Computed values

| compound | space group | system | functional | remark | result |
|---|---|---|---|---|---|
| RhGeTe | #61 | (001) surface, 11.5 Å film | HISS | - | calculated electronic band gap 0.91 eV |
| Sc4RhGa3 | P4/mmm | - | MS0 | - | density of states N(E) averaged over approximately EF ± 0.2 eV 0.497 states/eV per atom |
| Na2ScSbSe4 | #10 | Ge atom occupying a Sb lattice site (Ge_Sb), 1 in 4 | r²SCAN | - | substitution energy E_sub 0.57 eV |
| LaPdMnGe2 | I-4m2 | (100) surface, 6.4 Å film | PBEsol+DMFT | - | highest long-lived on-site d-electron moment in the paramagnetic (PM) phase 3.506 μ_B; largest instantaneous d-shell magnetic moment 3.649 μ_B |
| Pb3Se2S | #63 | - | LDA | - | E_f -0.56 eV/atom |
| CaZrSi2O7 | #5 | - | MACE-MPA-0 (machine-learned potential) | - | B0 130 GPa |
| MgSnGe2O6 | #15 | (001) surface, 5.4 Å film | HSE06 | - | ionisation energy 7.01 eV |
| Rh2NiGe | #225 | (110) surface, 6.2 Å film | HISS | - | calculated electronic band gap 0.00 eV |
| In4Al2N5P | P3m1 | C substituting for N (site 5 of 5), 1 in 15 | r²SCAN | - | calculated energy gap between occupied and unoccupied states 0.000 eV |
| Co4Ni4CuRu5 | Pm | - | PBEsol | - | net spin moment 0.32 μB/atom |
| ordered Ta0.5Nb0.5Au | #35 | (010) surface, 8.4 Å film | r²SCAN | - | specific surface energy 1.83 J/m² |
| CaPtAs | P-6m2 | - | HSE06 | doubtful: it includes the strain energy of another functional's geometry | E_f -1.13 eV/atom |
| PbGe4Se2Te3 | #8 | - | HSE06 | - | calculated electronic band gap 0.81 eV |
| PtSeTe | #156 | (11-20) surface, 9.9 Å film | LDA | doubtful: it includes the strain energy of another functional's geometry | specific surface energy 1.15 J/m² |
| PtGe2 | Pnnm | (110) surface, 4.2 Å film | r2SCAN+SOC | - | density of states N(E) averaged over approximately EF ± 0.4 eV 0.703 states/eV per atom |
| PtCuAl | P-3m1 | (11-20) surface, 6.4 Å film | PBEsol | - | work function Φ 4.95 eV |
| AgPtAu2Al4 | #4 | - | HSE06 | - | density of states N(E) averaged over approximately EF ± 0.4 eV 0.140 states/eV per atom |
| BiSb3Te6 | #44 | (100) surface, 6.5 Å film | r²SCAN | doubtful | density of states N(E) averaged over approximately EF ± 0.2 eV 0.384 states/eV per atom |
| Co3CuAl4 | #10 | Pt atom occupying a Cu lattice site (Pt_Cu), 1 in 4 | r²SCAN | - | substitution energy E_sub -1.33 eV |
| Sc5Si2Te | #69 | - | HSE06 | - | density of states N(E) averaged over approximately EF ± 0.4 eV 0.882 states/eV per atom |
| In4Al3P5Sb2 | #8 | Te atom occupying a Sb lattice site (Te_Sb) (next to 3 Al and 1 In), 1 in 4 | r²SCAN | - | length of lattice vector a 17.98 Å; b lattice parameter 4.228 Å; c-axis length 10.22 Å; doped-site bond distance d_avg, averaged over the 4 nearest neighbours 2.784 Å; volumetric strain based on volume per atom 0.414 % |
| RuIr3Co | #12 | - | PBEsol | - | shortest interatomic distance 2.531 Å |
| Co2Pd2Ni5 | - | slab model of the (100) surface, about 10 Å thick (on the ordered crystal's own axes), with Fe for the outermost Co | PBEsol | - | density of states N(E) averaged over approximately EF ± 0.2 eV 1.097 states/eV per atom; spin polarisation in the vicinity of the Fermi level -69.43 %; largest atomic spin magnetic moment 3.181 μ_B |
| CrCoPt2 | I4/mmm | - | LDA | not the ground state; doubtful: it includes the strain energy of another functional's geometry | E_f -0.03 eV/atom |
| BaFeTeO6 | #149 | neutral interstitial Te (Te_i), 27-atom cell, from the pure elements | PBEsol | doubtful | energy of formation 3.94 eV |
| Cu2HgGeSSe3 | Cm | Ag substituting for Cu, 1 in 8 | PBEsol | - | calculated energy gap between occupied and unoccupied states 0.000 eV |
| Fr3KBr3Cl | Amm2 | - | r²SCAN | doubtful | harmonic mean of the directional hole effective masses 1.388 mₑ |
| Nb3Al2C | #213 | Cr atom occupying a Nb lattice site (Cr_Nb), 8.33% Cr | PBEsol+DMFT | - | highest long-lived on-site d-electron moment in the paramagnetic (PM) phase 1.311 μ_B; largest instantaneous d-shell magnetic moment 2.386 μ_B |
| SrCa3MgZn3 | #69 | - | MACE-MPA-0 (machine-learned potential) | - | mean atomic volume 27.8 Å3/atom |
| ZnSiO3 | Ibam | - | r2SCAN0 | - | calculated widest DOS gap near the Fermi level EF 6.432 eV; calculated energy gap between occupied and unoccupied states 6.432 eV |
| SrCd6Zn2Ag2 | #38 | - | r²SCAN | - | average nearest-neighbor distance around Ag (CN = 8) 2.849 Å |
| Sn5Ge2Si5 | P3m1 | - | PBEsol | - | density of states N(E) averaged over approximately EF ± 0.4 eV 0.119 states/eV per atom |